tetragonal NaBiPb₂O₆ [#99] by DFT (PBEsol) -> mass density 7.823 g cm⁻³, ⟨d_NN⟩ 2.138 Å, unit-cell parameter a 5.523 Å, c-axis lattice parameter 5.166 Å, mean Pb-site bond distance (CN = 6) 2.298 Å
orthorhombic Sc₂MnCuIn₄ [#38] by DFT (PBEsol) -> mass density 7.093 g cm⁻³, ⟨d_NN⟩ 2.710 Å, unit-cell parameter a 7.176 Å, length of lattice vector b 4.236 Å, c-axis lattice parameter 10.28 Å, mean In-site bond distance (CN = 12) 3.038 Å
rhombohedral La₂PdAgO₆ [#148] by r2SCAN meta-GGA -> mass density 7.344 g cm⁻³, ⟨d_NN⟩ 2.107 Å, unit-cell parameter a 5.870 Å, c-axis lattice parameter 13.37 Å, mean Ag-site bond distance (CN = 6) 2.194 Å
monoclinic CsSc₅S₈ [#12] by r2SCAN meta-GGA -> mass density 3.142 g cm⁻³, ⟨d_NN⟩ 2.611 Å, unit-cell parameter a 19.17 Å, length of lattice vector b 3.747 Å, c-axis lattice parameter 9.330 Å, β angle of the conventional unit cell 104.4 deg
monoclinic HfSnPt₂Te₈ [#10] by r²SCAN+rVV10 -> mass density 8.143 g cm⁻³, ⟨d_NN⟩ 2.755 Å, unit-cell parameter a 6.961 Å, length of lattice vector b 4.050 Å, c-axis lattice parameter 12.36 Å, β angle of the conventional unit cell 90.70 deg
orthorhombic MoCl₄ [#65] by rev-vdW-DF2 -> mass density 3.442 g cm⁻³, ⟨d_NN⟩ 2.348 Å, unit-cell parameter a 8.016 Å, length of lattice vector b 8.757 Å, c-axis lattice parameter 3.268 Å, mean Mo-site bond distance (CN = 6) 2.386 Å; vs experiment: MoCl4 (α, P-31c): density = 3.192 g/cm³
VMnIrNi [Pmmm] by DFT (PBEsol) (remark: doubtful) -> mass density 12.32 g cm⁻³, ⟨d_NN⟩ 2.559 Å, unit-cell parameter a 3.581 Å, length of lattice vector b 3.656 Å, c-axis lattice parameter 3.674 Å, mean Ni-site bond distance (CN = 12) 2.572 Å
hexagonal CaBi₂SnO₆ [#187] by HSE06 hybrid DFT -> mass density 7.178 g cm⁻³, ⟨d_NN⟩ 2.151 Å, unit-cell parameter a 3.805 Å, c-axis lattice parameter 12.41 Å, mean Sn-site bond distance (CN = 5) 2.089 Å
ScIrTiSi2 [C2/m] by r2SCAN meta-GGA -> mass density 7.094 g cm⁻³, ⟨d_NN⟩ 2.492 Å, unit-cell parameter a 9.779 Å, length of lattice vector b 4.037 Å, c-axis lattice parameter 9.298 Å, β angle of the conventional unit cell 119.5 deg
tetragonal Mn₂CdGa [#123] by DFT (PBEsol) (remark: doubtful) -> mass density 8.352 g cm⁻³
trigonal Lu₂Ge₂O₅ [#164] by r²SCAN+rVV10 -> mass density 7.614 g cm⁻³, ⟨d_NN⟩ 2.261 Å, unit-cell parameter a 3.393 Å, c-axis lattice parameter 12.58 Å, mean Lu-site bond distance (CN = 3) 2.104 Å
orthorhombic Sc₂ZnCoGa₄ [#38] by r2SCAN meta-GGA -> mass density 6.441 g cm⁻³, ⟨d_NN⟩ 2.536 Å, unit-cell parameter a 6.461 Å, length of lattice vector b 4.064 Å, c-axis lattice parameter 9.683 Å, mean Zn-site bond distance (CN = 9) 2.645 Å